Computed values

Lu,Ta-codoped polar orthorhombic ZrO₂ (Pca2₁) with 3.12% Lu and 3.12% Ta on the cation sites (fully relaxed, single Zr₃₀LuTaO₆₄ SQS) was studied in HSE (remark: not checked against measurements), where its lattice constant a equals 5.270 Å, its lattice constant b equals 5.058 Å and its lattice constant c equals 5.085 Å.
Within r2SCAN+rVV10, Sn(NMe2)4 adsorbed on Mo(110), with half a layer of O in threefold hollows (2×1) (coverage 0.89 per nm², intact) is found to have a net Bader charge on the adsorbate of 0.24 e and a work function change on adsorption of -1.18 eV.